Computed values

Crystal	Symmetry	System	Functional	Average distance between the defect P atom and 2 neighboring C atoms [Å]
4H-SiC	P63mc	P on Si's site next to Ti on Si's site, 4H polytype, charge 0, C1 symmetry	HSE06 at r2SCAN's lattice	1.783